Simulation summary

- rutile SnO2, Cu-on-Sn substitution (Cu_Sn), charge -1, 2 unpaired electrons, no free-carrier scattering, 1e20 defects/cm³: r2SCAN + T-matrix and Boltzmann transport (remark: this method missed its lab check on dopants that give free carriers; the defect's scattering is probably a little low; leaves out scattering by the defect's spin or reorientation) mean phonon-defect scattering rate (1.5 THz) 0.55 ns⁻¹, mean phonon-defect scattering rate (2 THz) 1.8 ns⁻¹, mean phonon-defect scattering rate (3 THz) 18 ns⁻¹, mean phonon-defect scattering rate (4 THz) 48 ns⁻¹, mean phonon-defect scattering rate (6 THz) 44 ns⁻¹, mean phonon-defect scattering rate (8 THz) 39 ns⁻¹
- c-BN, interstitial C atom (C_i), charge -1, 1 unpaired electron, no free-carrier scattering, 1e20 defects/cm³: r2SCAN + T-matrix and Boltzmann transport (remark: this method missed its lab check on dopants that give free carriers; the defect's scattering is probably a little low; leaves out scattering by the defect's spin or reorientation) mean phonon-defect scattering rate (3 THz) 0.32 ns⁻¹, mean phonon-defect scattering rate (4 THz) 1.2 ns⁻¹, mean phonon-defect scattering rate (6 THz) 10 ns⁻¹, mean phonon-defect scattering rate (8 THz) 170 ns⁻¹, mean phonon-defect scattering rate (12 THz) 130 ns⁻¹, mean phonon-defect scattering rate (16 THz) 130 ns⁻¹